Calculated properties

We ran r2SCAN on C on S's site next to Re on Mo's site in 2H-MoS2 in P63/mmc (2H polytype, at the measured lattice, charge +1, Cs symmetry, local vibrational mode: the 2nd highest of 3, mainly a stretch of Re-C) and found that its kinetic energy distribution (KED) fraction for the C atom in the defect is 0.94, its fraction of the mode's kinetic energy on a Re atom 2.00 Å from the defect's C atom is 0.02 and its angle between the c axis and the displacement of the defect C atom is 70 degrees. When P-site N paired with interstitial H (N$_{\mathrm{P}}$–H$_{\mathrm{i}}$) in zinc-blende GaP in #216 (charge +1, C3v symmetry, atom: the defect's H, with 1 N as neighbours) is calculated with r2SCAN, the on-site force constant along the stiffest axis (all other atoms fixed) is 38.5 eV/Å², the on-site force constant along the intermediate principal axis (all other atoms fixed) is 2.50 eV/Å², the on-site force constant along the softest direction (all other atoms fixed) is 2.50 eV/Å² and the harmonic ZPE(H) − ZPE(D) is 86 meV. When the band of the symmetric Si-O stretch of O bonded to C and Si (mixed with the symmetric Si-O stretch of O bonded to two Si; one mode per cell) at the reacting site after the step O-H* + SiPh(OMe)3 → O-SiPh(OMe)2* + MeOH on amorphous SiO2 with 4.1 OH per nm² (1.5 nm² cell) is calculated with PBEsol (remark: such values missed their lab check in r2SCAN+rVV10; one small patch, and a learned potential made the glass; the product may have lower forms), the harmonic wavenumber is 765 cm-1. When the reaction Si-O + HCl → Si-Cl + H-O of one molecule with one Si-O bond in amorphous SiO_x (x = 1.75) in a supercell of composition Si$_{40}$O$_{70}$ (lowest found in a search over such bonds) is calculated with r2SCAN on r2SCAN+rVV10 geometries (remark: the same calculation in r2SCAN+rVV10 missed its lab check on reaction energies; the glass is a bond-switching model), the energy of reaction from the separated gas molecule and glass, negative when energetically favored is -0.07 eV. When TiN(221) surface in #225 (unreconstructed, vicinal to Ti-ended (111), lowest-energy edge termination in PBEsol at midway chemical potentials, whose least coordinated atom is Ti with 3 neighbours, with 0.67 more N atoms per period than the crystal and its terraces would have) is calculated with RPBE on rescaled PBEsol geometries (remark: not checked against measurements), the electron work function is 3.94 eV. As measured, TiN (Fm-3m) has a work function of 3.75 eV. We ran HSE06 on r2SCAN geometries on an In atom (neighbours O at 2.08, 2.13, 2.18, 2.26 and 2.30 Å; H at 1.84 Å; nearest metal Ga at 3.09 Å; 1.84 Å from the defect) at an O vacancy holding one H (charge -1; as H on metal; the missing O was bonded to 1 In and 2 Ga; nearest metals Ga at 1.6 Å, Ga at 1.6 Å, In at 2.3 Å, In at 3.4 Å and Ga at 3.6 Å) in amorphous In-Ga-O with In:Ga = 1:1 (remark: such values missed their lab check, which had only other elements; a learned potential made the glass; metals trap two of the electrons, and in HSE06 such forms are almost never as stable as charge +1) and found that its ¹¹⁵In nuclear quadrupole coupling constant (C_Q) is -114 MHz and its electric field gradient asymmetry parameter is 0.43. We ran PBE0-D3(BJ) on r2SCAN+rVV10 geometries on one Ar atom in amorphous GeO$_2$ network (at one cell's bottleneck, in a ring of 7 Ge and 7 O atoms, centred 1.51 Å from the nearest atom of the undisturbed glass, closest contact Ar to O 2.69 Å) (remark: not checked against measurements; a learned potential made the glass) and found that its E$_a$ for permeation (highest transition state on the easiest route through the glass vs. the free gas) is 1.78 eV and its energy barrier for diffusion along the easiest path through the glass (highest point minus lowest-energy site) is 2.02 eV. We ran r2SCAN+rVV10 on the etch step (*Ge)(*Si)GeF2 + F2(g) → (*Ge)GeF3 + *SiF (F2 breaking the Ge-Si back bond; once the site has reacted with 1 F2) on Si$_{0.5}$Ge$_{0.5}$(100)-(2×1):F (one F per dimer atom) (at the Ge that starts bonded to F at 1.72, F at 1.78, Si at 2.40 and Ge at 2.43 Å, whose 2.40 Å bond breaks, 1.22 nm² cell) (remark: not checked against measurements; one random arrangement of the alloy) and found that its relative energy of the product at the best site found (separated reactants as zero) is -6.83 eV. We ran PBEsol on the band of the rock of CH3 bonded to Si (mixed with the antisymmetric Si-C stretch of CH3 bonded to Si; the lower in wavenumber of 2 such; 2 modes per cell) at the reacting site after the step Si-H* + SiMe3(NMe2) → Si-SiMe3* + HNMe2 on Si(111), with one H on each top Si atom (1.2 nm² cell) (remark: not checked against measurements; the product may have lower forms; rough, from few k-points) and found that its absolute IR intensity A per cell (E ∥ surface, both directions summed) is 9.1 km/mol. When Hf-site Mg paired with Hf-site Ti (MgHf–TiHf) in ferroelectric orthorhombic HfO$_2$ (charge -1, spin 1/2, about C1 symmetry, nucleus: O with 3 Hf at 2.03 to 2.22 Å, 2.58 Å from the atom with the most spin) is calculated with HSE06 (remark: this charge is never the stable one; the electron may be partly the host's own), the ¹⁷O Fermi contact term is -13.6 MHz, the ¹⁷O dipolar hyperfine coupling T (A∥ = a$_{iso}$ + 2T) is -12.3 MHz, the ¹⁷O C$_Q$ is 2.04 MHz, the asymmetry parameter η is 0.57, the spin-up minus spin-down electron count in the atom's Voronoi cell is 0.069 electrons and the N$_s$↑ − N$_s$↓ in the atom's PAW sphere is 0.002 electrons. We ran LC-ωPBE-D3(BJ)/SMD//B3LYP-D4 on the aqueous cleavage of the Ga-O bond of Ga(OH)2(H2O)-OZn(OH)(H2O)2 (a cluster model of an oxide of In, Ga, Zn or Sn, such as IGZO or ITO) by water (3 further explicit waters, in pure water, hydrolysis) (remark: this method missed its lab check; the metal has fewer neighbors than in many solids, so may react far more easily than its film; the metal may hold too few waters; ωB97M-V's barriers on metals are below measured ones; forms with a further bridge, which can be much lower, were left out) and found that its largest free energy barrier at 25 °C measured from the reactants or any preceding minimum is 39.2 kJ/mol and its common logarithm of the transition-state theory (TST) rate per bond per second in pure water at 25 °C is 5.9. We ran r2SCAN on Ca on Ga's site next to Sc on Ga's site in wurtzite GaN in P63mc (charge -1, atom: N with 2 Ga at 1.89 Å, 1 Sc at 2.00 Å and 1 Ca at 2.23 Å, 2.0 Å from the defect) and found that its QTAIM atomic charge of N in the ground state is -1.70 e and its Bader charge difference Δq of N (defective minus pristine crystal) is -0.09 e. We ran rev-vdW-DF2 on the sublimation Ga2(C11H23NO3)2(Me)2(s) → Ga2(C11H23NO3)2(Me)2(g) (C11H23NO3 has SMILES COCCN(CC(C)(C)[O-])CC(C)(C)[O-]) (molecular crystal, space group P-1, 1 formula unit per primitive cell, hypothetical packing copied from the Al analogue) (remark: this method missed its lab check on differences between like compounds; this functional's sublimation energies depend on the pseudopotentials) and found that its electronic sublimation energy (no vibrational corrections) is 195.5 kJ/mol, its ΔH$_{subl}$ at T = 298 K is 188.6 kJ/mol, its static sublimation energy without molecular relaxation is 204.2 kJ/mol and its negative of the intramolecular strain energy in the crystal is -8.7 kJ/mol. We ran ωB97M-V/C-PCM//B3LYP-D4 on the aqueous cleavage of the Si-H bond of Si-H at a corner of a ten-atom cage cut from silicon and capped with H, as on a (111) face (a cluster model of silicon) by NH2O⁻ (3 further explicit waters, etchant at 1 mol/L, associative path) (remark: this method missed its lab check) and found that its Gibbs free energy of the reactant complex relative to the separated reactants at 25 °C is 34.9 kJ/mol, its G$_{rel}$ of the 1st TS (forming Si–O bond, 25 °C, zero at separated reactants) is 34.6 kJ/mol, its Gibbs free energy of the first intermediate (adduct) relative to the separated reactants at 25 °C is 1.9 kJ/mol, its Gibbs free energy of TS2 (Si–H bond cleavage) relative to the separated reactants at 25 °C is 96.8 kJ/mol, its free energy of intermediate 2, with the bond cleaved and a new group on the centre, relative to the isolated reactants at 25 °C is 70.0 kJ/mol and its G$_{rel}$ of the 3rd TS (H transfer, T = 25 °C, zero at separated reactants) is 84.2 kJ/mol. We ran r2SCAN on r2SCAN+rVV10 geometries on the adsorbed product of the step MeOH → OMe* + H* (MeOH dissociates at a bond to H) on bare InAs(110) (coverage 0.64 per nm²) (remark: the product may have lower forms) and found that its adsorbate-induced vacuum level shift relative to the adsorbate-free surface is 0.02 eV. When an H atom (of a hydroxyl; nearest O at 1.002 and 1.67 Å; its O has Zn at 2.09 Å (which has 5 O), In at 2.13 Å (5 O), In at 2.49 Å (5 O)) at interstitial H (charge -1; as a hydroxyl; nearest metals Zn at 2.3 Å, Zn at 2.4 Å, In at 2.5 Å, Zn at 2.7 Å and Ga at 2.8 Å) in a-InGaZnO (In:Ga:Zn = 5:1:3) is calculated with LAK on r2SCAN geometries (remark: such values missed their lab check, which had only other elements; a learned potential made the glass; the structure isn't a minimum in HSE06; it may ionize in a larger cell; metals trap two of the electrons, and in HSE06 such forms are almost never as stable as charge +1; includes a lasting rearrangement of the glass), the ²H quadrupole coupling constant C_Q is 0.184 MHz and the electric field gradient asymmetry parameter is 0.10.